{"formula": "Co₃Sn₄", "sg": "R3̄m", "xc": "PET-OMat-S (machine-learned potential)", "ΔHf [eV atom⁻¹]": -0.02}
{"formula": "HfZr2S6", "sg": "P-3m1", "xc": "DFT (PBEsol)", "theoretical highest occupied to lowest unoccupied eigenvalue gap [eV]": 0.000}
{"formula": "Pt₁₄RhW", "sg": "P4/mmm", "case": "W_Pt⁰ center (site 4 of 5), 32-atom cell", "xc": "DFT (r2SCAN)", "DOS within ~0.4 eV of EF [states/eV per atom]": 0.981}
{"formula": "ZrVSe4", "sg": "P2/m", "case": "sheet, 1 layer", "xc": "r²SCAN+D3(BJ)", "electron work function [eV]": 5.80}
{"formula": "AlB2-type yttrium diboride", "sg": "P6/mmm", "case": "W_Y center, 1 in 18", "xc": "HSE12", "DOS within ~0.4 eV of EF [states/eV per atom]": 0.201}
{"formula": "SnTe₈Ti₄", "sg": "R3̄m", "case": "Se_Te center (4-fold site), 1 in 16", "xc": "DFT (r2SCAN)", "cell length a [angstrom]": 7.658, "lattice constant c [angstrom]": 22.70, "mean distance between the dopant and its 4 nearest neighbours [angstrom]": 2.656, "ΔV/V (per-atom volumes) [%]": -1.622}
{"formula": "PdTa₃", "sg": "Pm3̄n", "case": "Au_Pd center, 1 in 8", "xc": "DFT (PBEsol)", "DOS within ~0.4 eV of EF [states/eV per atom]": 1.019}
{"formula": "Br₂CsTl", "sg": "R3̄m", "xc": "DFT (LDA)", "theoretical largest Eg near the Fermi energy [eV]": 2.953, "theoretical highest occupied to lowest unoccupied eigenvalue gap [eV]": 2.953}
{"formula": "Al₃Pd₂Y", "sg": "P6/mmm", "case": "Cd_Al center, 1 in 18", "xc": "DFT (r2SCAN)", "DOS within ~0.4 eV of EF [states/eV per atom]": 0.408}
{"formula": "CrITe₂", "sg": "C2/m", "case": "2D slab, 2 layers", "xc": "r²SCAN+D3(BJ)", "energy of cleavage [J m-2]": 0.32}
{"formula": "Mg₂S₂SeZn(100) slab", "sg": "Cmc2₁", "case": "11.9 Å film", "xc": "r²SCAN+D4", "specific surface energy [J m-2]": 0.72}
{"formula": "Ca₂MnPd₉", "sg": "P4/mmm", "case": "V_Pd⁰ center (site 2 of 4), 24-atom cell", "xc": "DFT (PBEsol)", "DOS within ~0.4 eV of EF [states/eV per atom]": 0.777, "DOS spin polarization near EF [%]": -0.12, "cell spin magnetic moment [μ_B]": 9.023, "maximum atom-resolved spin moment [μ_B]": 3.892}